{"compound": "wurtzite ZnS", "space_group": "P63mc", "system": "Hf substituting for Zn, 1 in 18", "method": "HSE06", "calculated widest gap near the Fermi level [eV]": 3.131, "calculated gap between filled and empty levels [eV]": 0.079, "largest spin moment on one atom [μB]": 1.104, "measured": "undoped ZnS (2H, P63mc): band gap 3.91 eV (2 K, gap at Gamma)"}
{"compound": "MgCd2STe2", "space_group": "#44", "system": "(010)-oriented surface, 19.9 Å thin film", "method": "TM", "remark": "doubtful: it includes the strain energy of another functional's geometry", "surface energy [J/m²]": 0.30}
{"compound": "K2BC3N3", "space_group": "#43", "system": "S_N defect (4-fold site), 1-in-12 replacement", "method": "DD-r²SCANH", "calculated widest gap near the Fermi level [eV]": 4.217, "calculated gap between filled and empty levels [eV]": 4.217, "net spin moment of the cell [μB]": 1, "largest spin moment on one atom [μB]": 0.419}
{"compound": "ordered Ta0.5Nb0.5W2Mo", "space_group": "#115", "system": "neutral V_Ta defect, 32 atoms per supercell, pure elements as reference", "method": "PBEsol", "defect formation energy [eV]": 4.58}
{"compound": "Ga2AlN2As", "space_group": "#156", "method": "mBEEF", "density of states within about 0.4 eV of the Fermi level [states/eV per atom]": 0.095}
{"compound": "ordered Al0.5Ga0.5B2", "space_group": "#71", "method": "OFR2", "remark": "doubtful: it includes the strain energy of another functional's geometry", "energy of mixing from AlB2 and GaB2 in the P6/mmm structure [meV/atom]": 15.16}
{"compound": "Ba2In3Bi2", "space_group": "#12", "system": "(100)-oriented surface, 17.3 Å thin film", "method": "r2SCAN", "calculated band gap [eV]": 0.00}
{"compound": "Cd3ZnSSe3", "space_group": "Amm2", "system": "Al substituting for Zn, 1 in 4", "method": "PBEsol", "substitution energy [eV]": 0.37}
{"compound": "In6GaP5As2", "space_group": "#8", "system": "neutral As_P defect (site 4 of 5), 42-site supercell", "method": "r2SCAN", "mean outward shift of the defect site's first shell of neighbours [Å]": 0.060, "largest shift of a host atom [Å]": 0.061}
{"compound": "NiCu", "space_group": "#194", "system": "(10-10)-oriented surface, 4.3 Å thin film", "method": "r2SCAN", "work function [eV]": 4.85}
{"compound": "Ta2FeB2", "space_group": "#127", "system": "neutral V_Fe defect, 30 atoms per supercell, pure elements as reference", "method": "HSE06", "remark": "doubtful: it includes the strain energy of another functional's geometry", "defect formation energy [eV]": 2.19}
{"compound": "Ba2Rh3PdSb4", "space_group": "#21", "system": "As_Sb defect (site 2 of 3), 1-in-12 replacement", "method": "HSE12s", "density of states within about 0.4 eV of the Fermi level [states/eV per atom]": 0.430}